Q: What does r2SCAN give for the Cl-for-O substitution in amorphous In-Zn oxide with 1 In to every 1 Zn (mean over sites) (remark: a learned potential made the glass; not checked against measurements; some sites trap no further electrons; some of its traps are shallow in r2SCAN, and may ionise in a larger cell)?
A: The transition level below conduction band (+1/-1) is -1.18 eV.

Task: estimate the r2SCAN result for H_i defect in amorphous In-Ga oxide, cation ratio In:Ga = 2:1 (mean over sites) (remark: a learned potential made the glass; not checked against measurements; the RPA puts such levels lower in energy; some of its traps are shallow in r2SCAN, and may ionise in a larger cell).
Answer: transition level below conduction band (+1/-1) -1.15 eV and transition level below conduction band (+1/-1, after any downhill hop at each charge) -1.17 eV

Task: estimate the HSE06 (relaxed in HSE06) result for H_i defect in amorphous Ga-Zn oxide, cation ratio Ga:Zn = 1:1 (mean over samples) (remark: a learned potential made the glass; not checked against measurements; the RPA puts such levels lower in energy).
Answer: transition level below conduction band (+1/-1, between each charge's most stable site, counting only the hydride at -1) -0.22 eV and transition level below conduction band (+1/-1, between each charge's most stable site) -0.18 eV

Task: estimate the r2SCAN result for F_O in amorphous In-Ga-Zn-O (In:Ga:Zn = 2:2:1) (at an O site originally bonded to Ga at 1.87 Å, Ga at 1.90 Å, In at 2.33 Å) (remark: a learned potential made the glass; not checked against measurements; one site in one model; in a larger cell the conduction band may take its electrons).
Answer: transition level below conduction band (+1/-1) -1.23 eV

Task: estimate the r2SCAN result for interstitial O in amorphous In-Ga-Zn oxide (In:Ga:Zn = 2:1:3) (at a site where it rests at charge 0 as a peroxide ion, with O bonded to Zn at 1.90 Å, Zn at 2.05 Å, and O bonded to Zn at 2.08 Å, Zn at 2.12 Å, In at 2.14 Å) (remark: a learned potential made the glass; not checked against measurements, and a related check on crystals missed; a single hole may be bound too weakly; one site in one model).
Answer: transition level below conduction band (0/-1) 0.78 eV, transition level below conduction band (-1/-2) 0.88 eV, transition level above valence band (0/-1) 0.32 eV and transition level above valence band (-1/-2) 0.22 eV

Task: estimate the HSE06 result for interstitial O in amorphous In-Ga-Zn-O with an In:Ga:Zn atomic ratio of 1:1:4 (at a site where it rests at charge 0 as a peroxide ion, with O bonded to Zn at 1.94 Å, Zn at 1.94 Å, In at 2.54 Å, and O bonded to In at 2.12 Å, Zn at 2.21 Å) (remark: a learned potential made the glass; not checked against measurements, and a related check on crystals missed; a single hole may be bound too weakly; one site in one model; a lower form of another sort isn't counted).
Answer: transition level below conduction band (0/-1) 0.47 eV, transition level below conduction band (-1/-2) 1.49 eV, transition level above valence band (0/-1) 1.86 eV and transition level above valence band (-1/-2) 0.84 eV

Task: estimate the HSE06 (relaxed in HSE06) result for interstitial hydrogen in low-density amorphous InGaZnO4 (5.24 g/cm³) (168-atom sample no. 2) (remark: a learned potential made the glass; not checked against measurements; the RPA puts such levels lower in energy).
Answer: transition level below conduction band (+1/-1, between each charge's most stable site, counting only the hydride at -1) -0.66 eV and transition level below conduction band (+1/-1, between each charge's most stable site) -0.35 eV

Task: estimate the HISS result for N on O's site in amorphous In-Ga-Zn oxide (In:Ga:Zn = 1:3:2) (at an O site originally bonded to Ga at 1.85 Å, In at 2.06 Å, In at 2.12 Å, Zn at 2.47 Å) (remark: a learned potential made the glass; not checked against measurements, and a related check on crystals missed; one site in one model).
Answer: transition level below conduction band (+1/-1) 1.89 eV and transition level above valence band (+1/-1) 1.98 eV

Q: What does HSE06 (relaxed in HSE06) give for interstitial H in amorphous In-Ga-Zn-O with an In:Ga:Zn atomic ratio of 2:3:1 (mean over samples) (remark: a learned potential made the glass; not checked against measurements; the RPA puts such levels lower in energy)?
A: The transition level below conduction band (+1/-1, between each charge's most stable site, counting only the hydride at -1) is -0.77 eV.

Q: What does r2SCAN give for N_O in amorphous In-Ga-Zn-O (In:Ga:Zn = 1:4:1) (at an O site originally bonded to Ga at 1.81 Å, Ga at 1.91 Å, In at 2.12 Å) (remark: a learned potential made the glass; not checked against measurements, and a related check on crystals missed; a single hole may be bound too weakly; one site in one model)?
A: The transition level below conduction band (+1/0) is 0.83 eV, the transition level below conduction band (0/-1) is 0.88 eV, the transition level above valence band (+1/0) is 0.73 eV and the transition level above valence band (0/-1) is 0.69 eV.

Q: What does r2SCAN give for N on O's site in amorphous In-Ga-Zn oxide (In:Ga:Zn = 2:1:2) (at an O site originally bonded to Zn at 2.01 Å, In at 2.08 Å, In at 2.19 Å, In at 2.24 Å) (remark: a learned potential made the glass; not checked against measurements, and a related check on crystals missed; a single hole may be bound too weakly; one site in one model)?
A: The transition level below conduction band (+1/0) is 0.42 eV, the transition level below conduction band (0/-1) is 0.73 eV, the transition level above valence band (+1/0) is 0.88 eV and the transition level above valence band (0/-1) is 0.57 eV.

Task: estimate the r2SCAN result for the Cl-for-O substitution in amorphous In-Ga oxide with 1 In to every 2 Ga (at an O site originally bonded to Ga at 1.87 Å, Ga at 1.88 Å, Ga at 2.04 Å) (remark: a learned potential made the glass; not checked against measurements; one site in one model).
Answer: transition level below conduction band (+1/-1) -0.91 eV

Q: What does r2SCAN give for interstitial O in amorphous In-Ga-Zn oxide (In:Ga:Zn = 1:1:2) (at a site where it rests at charge 0 as a peroxide ion, with O bonded to In at 2.17 Å, Zn at 2.25 Å, In at 2.31 Å, and O bonded to Zn at 1.95 Å, In at 2.12 Å) (remark: a learned potential made the glass; not checked against measurements, and a related check on crystals missed; the RPA puts such levels lower in energy; one site in one model)?
A: The transition level below conduction band (0/-2) is 1.00 eV.

Task: estimate the r2SCAN result for F_O in amorphous In-Ga-Zn-O (In:Ga:Zn = 4:1:1) (at an O site originally bonded to Zn at 2.02 Å, In at 2.16 Å, In at 2.16 Å, In at 2.39 Å) (remark: a learned potential made the glass; not checked against measurements; one site in one model; in a larger cell the conduction band may take its electrons).
Answer: transition level below conduction band (+1/-1) -1.04 eV

Q: What does DD-PBE0 give for N on O's site in amorphous In-Ga-Zn oxide (In:Ga:Zn = 5:1:6) (at an O site originally bonded to In at 2.14 Å, In at 2.20 Å, In at 2.21 Å) (remark: a learned potential made the glass; not checked against measurements, and a related check on crystals missed; a single hole may be bound too weakly; one site in one model)?
A: The transition level below conduction band (+1/0) is 0.23 eV, the transition level below conduction band (0/-1) is 0.83 eV, the transition level above valence band (+1/0) is 2.69 eV and the transition level above valence band (0/-1) is 2.09 eV.

Q: What does r2SCAN give for V_O in a-Ga2O3 (180-atom sample no. 7) (remark: a learned potential made the glass; not checked against measurements; the RPA puts such levels lower in energy; corrected for the glass's own relaxation)?
A: The transition level below conduction band (+2/0, between each charge's most stable site) is 0.03 eV.

Task: estimate the HISS result for O_i defect in amorphous In-Ga oxide, cation ratio In:Ga = 3:1 (at a site where it rests at charge 0 as a peroxide ion, with O bonded to In at 2.09 Å, In at 2.23 Å, and O bonded to In at 2.20 Å, In at 2.22 Å) (remark: a learned potential made the glass; not checked against measurements, and a related check on crystals missed; one site in one model).
Answer: transition level below conduction band (0/-2) 0.94 eV and transition level above valence band (0/-2) 2.20 eV

Task: estimate the HSE06 result for the O2 interstitial in amorphous In-Zn oxide with a cation ratio of In:Zn = 1:5 (at a site beside a void where it rests at charge 0 as a triplet O2 molecule, with O bonded to In at 2.62 Å, and O bonded to Zn at 2.44 Å) (remark: a learned potential made the glass; not checked against measurements, and a related check on crystals missed; one site in one model; includes a lasting rearrangement of the glass).
Answer: transition level below conduction band (0/-2) 1.03 eV, transition level below conduction band (0/-1) 1.54 eV and transition level below conduction band (-1/-2) 0.52 eV

Q: What does DD-PBE0 give for F on O's site in amorphous Ga-Zn oxide (Ga:Zn = 1:2) (at an O site originally bonded to Ga at 1.85 Å, Zn at 1.97 Å, Zn at 2.02 Å, Zn at 2.12 Å) (remark: a learned potential made the glass; not checked against measurements; one site in one model)?
A: The transition level below conduction band (+1/-1) is 0.30 eV.

Q: What does HSE06 (relaxed in HSE06) give for the O2 interstitial in amorphous In-Zn oxide with a cation ratio of In:Zn = 5:1 (mean over sites beside voids) (remark: a learned potential made the glass; not checked against measurements, and a related check on crystals missed)?
A: The transition level below conduction band (0/-2) is 0.18 eV, the transition level below conduction band (0/-1) is 0.43 eV and the transition level below conduction band (-1/-2) is -0.03 eV.

Task: estimate the HSE06 result for F_O in amorphous In-Ga-Zn-O (In:Ga:Zn = 1:2:1) (at an O site originally bonded to Ga at 1.83 Å, In at 2.06 Å, Zn at 2.19 Å) (remark: a learned potential made the glass; not checked against measurements; one site in one model; may include the glass's own relaxation; includes a lasting rearrangement of the glass).
Answer: transition level below conduction band (+1/-1) -0.68 eV

Task: estimate the HSE06 (relaxed in HSE06) result for an interstitial O2 molecule in amorphous In2O3 (at a site beside a void where it rests at charge 0 as a triplet O2 molecule, with O bonded to In at 2.50 Å, and O bonded to no metal) (remark: a learned potential made the glass; not checked against measurements, and a related check on crystals missed; one site in one model).
Answer: transition level below conduction band (0/-1) 1.08 eV

Task: estimate the r2SCAN+rVV10 with spin–orbit coupling result for the Ru adatom defect in free-standing monolayer h-BN (remark: the conduction band edge is a weakly bound state; such values missed their lab check).
Answer: transition level below conduction band (+1/0) 4.54 eV and transition level below conduction band (0/-1) 1.11 eV

Q: What does r2SCAN give for a hole-induced peroxide defect (self-trapped holes, net charge +2) in amorphous In-Ga-Zn oxide of atomic ratio In:Ga:Zn = 3:1:2 (on atoms within a few Å of an O site at the top of the valence band, originally bonded to Zn at 1.86 Å, Zn at 1.92 Å, Zn at 1.96 Å) (remark: a learned potential made the glass; not checked against measurements, and a related check on crystals missed; one site in one model)?
A: The transition level below conduction band (+2/0) is 1.16 eV and the transition level above valence band (+2/0) is 0.01 eV.

Task: estimate the HSE06 (relaxed in HSE06) result for V_O defect in amorphous In-Ga-Zn oxide, In/Ga/Zn = 3/1/1 (168-atom sample no. 4) (remark: a learned potential made the glass; not checked against measurements; the RPA puts such levels lower in energy).
Answer: transition level below conduction band (+2/0, between each charge's most stable site) -0.25 eV

Q: What does HISS give for O_i defect in amorphous In-Ga oxide, cation ratio In:Ga = 1:1 (at a site where it rests at charge 0 as a peroxide ion, with O bonded to Ga at 1.92 Å, In at 2.27 Å, and O bonded to Ga at 1.91 Å, Ga at 2.05 Å) (remark: a learned potential made the glass; not checked against measurements, and a related check on crystals missed; one site in one model)?
A: The transition level below conduction band (0/-2) is 1.06 eV and the transition level above valence band (0/-2) is 2.55 eV.

Q: What does HISS give for O_i defect in amorphous Ga-Zn oxide, cation ratio Ga:Zn = 2:1 (at a site where it rests at charge 0 as a peroxide ion, with O bonded to Ga at 1.86 Å, Ga at 1.92 Å, and O bonded to Ga at 2.04 Å, Zn at 2.11 Å) (remark: a learned potential made the glass; not checked against measurements, and a related check on crystals missed; one site in one model)?
A: The transition level below conduction band (0/-2) is 2.20 eV and the transition level above valence band (0/-2) is 1.50 eV.

Q: What does HSE06 give for an O vacancy in amorphous In-Ga-Zn oxide (In:Ga:Zn = 5:1:3) (mean over 4 sites with 2 In + 2 Zn around the O site) (remark: a learned potential made the glass; not checked against measurements; the RPA puts such levels lower in energy; leaves out sites that trap nothing; some of its traps are shallow in r2SCAN, and may ionise in a larger cell)?
A: The transition level below conduction band (+2/0, after any downhill hop at each charge) is -0.61 eV and the transition level below conduction band (+2/0, with both charges kept at one site) is -0.33 eV.

Q: What does HISS give for H_i defect in amorphous Ga-Zn oxide, cation ratio Ga:Zn = 1:5 (150-atom sample no. 1) (remark: a learned potential made the glass; not checked against measurements)?
A: The transition level below conduction band (+1/-1, between each charge's most stable site, counting only the hydride at -1) is -0.08 eV and the transition level below conduction band (+1/-1, between each charge's most stable site) is -0.02 eV.

Task: estimate the r2SCAN result for V_O defect in amorphous In-Ga-Zn oxide, In/Ga/Zn = 3/2/1 (174-atom sample no. 1) (remark: a learned potential made the glass; not checked against measurements; the RPA puts such levels lower in energy).
Answer: transition level below conduction band (+2/0, between each charge's most stable site) -0.21 eV

Q: What does r2SCAN give for an O vacancy in amorphous In-Ga-Zn oxide (In:Ga:Zn = 4:2:3) (168-atom sample no. 3) (remark: a learned potential made the glass; not checked against measurements; the RPA puts such levels lower in energy; corrected for the glass's own relaxation)?
A: The transition level below conduction band (+2/0, between each charge's most stable site) is -0.52 eV.

Q: What does DD-PBE0 give for H_i defect in amorphous In-Ga oxide, cation ratio In:Ga = 1:5 (180-atom sample no. 8) (remark: a learned potential made the glass; not checked against measurements)?
A: The transition level below conduction band (+1/-1, between each charge's most stable site, counting only the hydride at -1) is 0.04 eV and the transition level below conduction band (+1/-1, between each charge's most stable site) is 0.37 eV.